Simulation summary

## AgCu4Zn5(101) surface in P4/mmm, No. 123, d_slab = 11.2 Å
DFT-r2SCAN results
density of states within about 0.2 eV of the Fermi energy: 0.262 states/eV per atom

## TaW2Mo(010) surface in Immm, No. 71, d_slab = 4.5 Å
DFT-r2SCAN results
density of states within about 0.2 eV of the Fermi energy: 1.183 states/eV per atom

## Ti2W(110) surface in I4/mmm, No. 139, d_slab = 13.5 Å
DFT-r2SCAN results
density of states within about 0.2 eV of the Fermi energy: 1.464 states/eV per atom

## Sr2O5I(100) surface in C2, No. 5, d_slab = 4.5 Å
vdW-DF-cx results
density of states within about 0.2 eV of the Fermi energy: 0.339 states/eV per atom

## LaRhBN in P4/nmm
DFT-HSE06 results
density of states within about 0.2 eV of the Fermi energy: 0.170 states/eV per atom

## Zr2NbCN2(11-20) surface in P-3m1, No. 164, d_slab = 9.6 Å
SOGGA results
density of states within about 0.2 eV of the Fermi energy: 0.332 states/eV per atom

## Sc2PBi(11-20) surface in P6_3/mmc, No. 194, d_slab = 7.6 Å
DFT-r2SCAN results
density of states within about 0.2 eV of the Fermi energy: 0.187 states/eV per atom

## FeIr2Pd in R3m, (11-20) surface, 8.1 Å film
DFT-r2SCAN results
density of states within about 0.2 eV of the Fermi energy: 0.905 states/eV per atom
spin polarisation in the vicinity of the Fermi level: 20.83 %
maximum site-projected spin moment: 3.266 μB

## Au3Ge2 in P-1, (010) surface, 5.3 Å film
DFT-r2SCAN results
density of states within about 0.2 eV of the Fermi energy: 0.355 states/eV per atom

## LaPdGe2Si(100) surface in I4mm, No. 107, d_slab = 8.9 Å
DFT-HSE06 results
density of states within about 0.2 eV of the Fermi energy: 0.253 states/eV per atom

## Ti2CoIn(100) surface in C2/m, No. 12, d_slab = 12.3 Å
DFT-PBEsol results
density of states within about 0.2 eV of the Fermi energy: 0.926 states/eV per atom

## HfGeS in P4/nmm, (100) surface, 5.4 Å film
DFT-PBEsol results
density of states within about 0.2 eV of the Fermi energy: 0.649 states/eV per atom

## PdSnSe2, slab cut parallel to the (11-20) plane, slab thickness of about 8 Å, indexed in the ordered cell, Sn atoms nearest the surface replaced with Pb
DFT-r2SCAN results
density of states within about 0.2 eV of the Fermi energy: 0.609 states/eV per atom

## Sc4ZnC2Bi(11-20) surface in P-6m2, No. 187, d_slab = 6.7 Å
DFT-HSE06 results
density of states within about 0.2 eV of the Fermi energy: 0.203 states/eV per atom

## AuNiBi2(10-10) surface in P-3m1, No. 164, d_slab = 7.5 Å
DFT-PBEsol results
density of states within about 0.2 eV of the Fermi energy: 0.610 states/eV per atom

## TiAu2(101) surface in I4/mmm, No. 139, d_slab = 6.3 Å
r²SCAN+D3(BJ)-ATM results
density of states within about 0.2 eV of the Fermi energy: 0.722 states/eV per atom
spin polarisation in the vicinity of the Fermi level: 27.41 %
maximum site-projected spin moment: 0.832 μB